Computed values

At the PET-OMAD-S (machine-learned potential) level, ZnSiO3 (space group Imm2) (-2% uniaxial strain along [010]) shows an energy relative to the unstrained cell of 3.358 meV/atom and a uniaxial stress, positive in tension of -6.156 GPa.

At the SevenNet-0 (machine-learned potential) level, LuGa3O6 (space group Cm) (+2.4% biaxial strain in the (010) plane, other dimensions held) shows an energy relative to the unstrained cell of 13.28 meV/atom and a mean in-plane stress, positive in tension of 6.981 GPa.

At the LDA level, InCu3O2 (space group P2) (+3.6% (001) biaxial strain, out-of-plane dimension fixed) shows an energy relative to the unstrained cell of 16.08 meV/atom and a mean in-plane stress, positive in tension of 4.516 GPa.

According to rigid-ion Morse (force field), tetragonal SrSnO3 (ε_biax = -1.5% in the (100) plane) has an energy relative to the unstrained cell of 5.977 meV/atom and a mean in-plane stress, positive in tension of -4.883 GPa.

According to SevenNet-0+D3(BJ) (machine-learned potential), rutile HfO2 (uniaxial [110] strain of +3%, laterally clamped) has an energy relative to the unstrained cell of 13.50 meV/atom and a uniaxial stress, positive in tension of 11.08 GPa.

At the PBE level, Ta2O5 (space group Cmmm) (under uniaxial strain of +2% in the [010] direction) shows an energy relative to the unstrained cell of 4.152 meV/atom and a uniaxial stress, positive in tension of 4.784 GPa.

According to PET-OMat-S (machine-learned potential), MnFeNi (space group I4mm) (uniaxial [001] strain of +2.25%, laterally clamped) (remark: not the ground state) has an energy relative to the unstrained cell of 3.258 meV/atom and a uniaxial stress, positive in tension of 4.515 GPa.

According to EAM (force field), TaW3 (space group Pm-3n) (ε_biax = -1% in the (110) plane) has an energy relative to the unstrained cell of 4.980 meV/atom and a mean in-plane stress, positive in tension of -4.811 GPa.

According to MACE-MPA-0 (machine-learned potential), HfZr2Nb2N5 (space group R3m) (under uniaxial strain of +0.5% in the [0001] direction) has an energy relative to the unstrained cell of 0.199 meV/atom and a uniaxial stress, positive in tension of 1.115 GPa.

At the r²SCAN level, Ag2NiSn (space group P4/nmm) (ε_biax = +3% in the (110) plane) (remark: doubtful) shows an energy relative to the unstrained cell of 9.959 meV/atom.

According to SevenNet-l3i5 (machine-learned potential), InFe3O6 (space group R3) (+1% biaxial strain in the (0001) plane) has an energy relative to the unstrained cell of 2.201 meV/atom and a mean in-plane stress, positive in tension of 3.127 GPa.

At the PET-OMat-S (machine-learned potential) level, Mg3ZnO4 (space group P-43m) (-1% biaxial strain in the (001) plane) shows an energy relative to the unstrained cell of 0.907 meV/atom and a mean in-plane stress, positive in tension of -1.222 GPa.